DFT results

Crystal & Symmetry & System & Method & Remark & Result \\
\hline
TiN & Fm-3m, no. 225 & freestanding [110]-oriented nanowire, 1.58 nm in diameter,, 62 atoms per repeat, as Ti31N31, 300 K, current along the wire & RPBE on rescaled r²SCAN geometries & not checked against measurements & conductance in the ballistic limit 9.95 G₀; ballistic conductance normalised to cross-sectional area 0.385 ×10¹⁵ S/m²; bulk-normalized ballistic conductance per area 0.313; conductivity normalised by its bulk value at the same constant τ 0.139; majority-spin ballistic conductance fraction G$_{maj}$/(G$_{maj}$ + G$_{min}$) 46 % \\
TiSi & Pnma, no. 62 & freestanding [001]-oriented nanowire, 0.48 nm in diameter,, 6 atoms per repeat, as Ti3Si3, 300 K, current along the wire & r2SCAN & not checked against measurements; partly reconstructed from the ideal cut; magnetic here, unlike the bulk, perhaps spuriously; functionals differ widely on its moments; another spin state competes & ballistic quantum conductance at ΔE$_F$ = -0.2 eV 1.12 G₀; ballistic quantum conductance at ΔE$_F$ = +0.1 eV 1.33 G₀; ballistic quantum conductance at ΔE$_F$ = +0.2 eV 2.19 G₀ \\
PdSi & Pnma, no. 62 & freestanding [010]-oriented nanowire, 0.99 nm in diameter,, 18 atoms per repeat, as Pd9Si9, 300 K, current along the wire & PBEsol + non-self-consistent spin-orbit coupling on rescaled r²SCAN geometries & not checked against measurements & ballistic quantum conductance at ΔE$_F$ = -0.2 eV 5.92 G₀; ballistic quantum conductance at ΔE$_F$ = -0.1 eV 5.08 G₀; ballistic quantum conductance at ΔE$_F$ = +0.1 eV 3.53 G₀; ballistic quantum conductance at ΔE$_F$ = +0.2 eV 5.49 G₀ \\
Al$_3$Ir & P6$_3$/mmc, no. 194 & freestanding [0001]-oriented nanowire, 0.82 nm in diameter,, 27 atoms per repeat, as Al20Ir7, 300 K, current along the wire & RPBE on rescaled r²SCAN geometries & not checked against measurements; partly reconstructed from the ideal cut & conductance in the ballistic limit 2.26 G₀; ballistic conductance normalised to cross-sectional area 0.321 ×10¹⁵ S/m²; bulk-normalized ballistic conductance per area 0.853; conductivity normalised by its bulk value at the same constant τ 0.657 \\
Ru$_2$Al$_3$ & I4/mmm, no. 139 & freestanding [110]-oriented nanowire, 0.77 nm in diameter,, 15 atoms per repeat, as Al9Ru6, 300 K, current along the wire & PBEsol on rescaled r²SCAN geometries & not checked against measurements & ballistic quantum conductance at ΔE$_F$ = -0.2 eV 5.03 G₀; ballistic quantum conductance at ΔE$_F$ = -0.1 eV 4.98 G₀; ballistic quantum conductance at ΔE$_F$ = +0.1 eV 5.98 G₀; ballistic quantum conductance at ΔE$_F$ = +0.2 eV 5.86 G₀ \\
Al$_3$Zr & I4/mmm, no. 139 & freestanding [100]-oriented nanowire, 0.62 nm in diameter,, D023 structure, 7 atoms per repeat, as Al5Zr2, 300 K, current along the wire & PBEsol on rescaled r²SCAN geometries & not checked against measurements & conductance in the ballistic limit 4.03 G₀; ballistic conductance normalised to cross-sectional area 1.04 ×10¹⁵ S/m²; bulk-normalized ballistic conductance per area 2.36; conductivity normalised by its bulk value at the same constant τ 1.54; majority-spin ballistic conductance fraction G$_{maj}$/(G$_{maj}$ + G$_{min}$) 39 % \\
Ni$_2$Si & Pnma, no. 62 & freestanding [010]-oriented nanowire, 0.81 nm in diameter,, 18 atoms per repeat, as Ni12Si6, 300 K, current along the wire & RPBE on rescaled r²SCAN geometries & not checked against measurements; partly reconstructed from the ideal cut & conductance in the ballistic limit 4.31 G₀; ballistic conductance normalised to cross-sectional area 0.619 ×10¹⁵ S/m²; bulk-normalized ballistic conductance per area 0.960; conductivity normalised by its bulk value at the same constant τ 0.840 \\
ZrSi2 & Cmcm & free-standing 0.59 nm diameter [100] nanowire, 6 atoms per repeat, as Zr2Si4, 300 K, current along the wire & PBEsol + non-self-consistent spin-orbit coupling on rescaled r²SCAN geometries & not checked against measurements; run without spin, though it may be magnetic & conductance in the ballistic limit 3.74 G₀; ballistic conductance normalised to cross-sectional area 1.08 ×10¹⁵ S/m²; bulk-normalized ballistic conductance per area 3.19; conductivity normalised by its bulk value at the same constant τ 1.44 \\
HfN & Fm-3m, no. 225 & freestanding [111]-oriented nanowire, 0.61 nm in diameter,, 20 atoms per repeat, as Hf10N10, 300 K, current along the wire & r2SCAN & not checked against measurements; partly reconstructed from the ideal cut; magnetic here, unlike the bulk, perhaps spuriously; another spin state competes & ballistic quantum conductance at ΔE$_F$ = -0.2 eV 0.346 G₀; ballistic quantum conductance at ΔE$_F$ = -0.1 eV 0.0608 G₀; ballistic quantum conductance at ΔE$_F$ = +0.1 eV 0.122 G₀; ballistic quantum conductance at ΔE$_F$ = +0.2 eV 0.828 G₀ \\
TaC & Fm-3m, no. 225 & freestanding [110]-oriented nanowire, 0.79 nm in diameter,, 14 atoms per repeat, as Ta7C7, 300 K, current along the wire & r2SCAN & not checked against measurements; magnetic here, unlike the bulk, perhaps spuriously; functionals differ widely on its moments; another spin state competes & conductance in the ballistic limit 3.00 G₀; ballistic conductance normalised to cross-sectional area 0.471 ×10¹⁵ S/m²; bulk-normalized ballistic conductance per area 0.438; conductivity normalised by its bulk value at the same constant τ 0.166; majority-spin ballistic conductance fraction G$_{maj}$/(G$_{maj}$ + G$_{min}$) 67 % \\
TaSi2 & P6222 & free-standing 1 nm diameter [0001] nanowire, 36 atoms per repeat, as Ta12Si24, 300 K, current along the wire & RPBE on rescaled r²SCAN geometries & not checked against measurements; partly reconstructed from the ideal cut & ballistic quantum conductance at ΔE$_F$ = -0.2 eV 2.35 G₀; ballistic quantum conductance at ΔE$_F$ = -0.1 eV 2.24 G₀; ballistic quantum conductance at ΔE$_F$ = +0.1 eV 2.09 G₀; ballistic quantum conductance at ΔE$_F$ = +0.2 eV 2.92 G₀ \\
Al3Sc & Pm-3m & free-standing 2.53 nm diameter [100] nanowire, 120 atoms per repeat, as Al90Sc30, 300 K, current along the wire & PBEsol on rescaled r²SCAN geometries & not checked against measurements & ballistic quantum conductance at ΔE$_F$ = -0.2 eV 25.1 G₀; ballistic quantum conductance at ΔE$_F$ = -0.1 eV 23.3 G₀; ballistic quantum conductance at ΔE$_F$ = +0.1 eV 24.4 G₀; ballistic quantum conductance at ΔE$_F$ = +0.2 eV 25.1 G₀ \\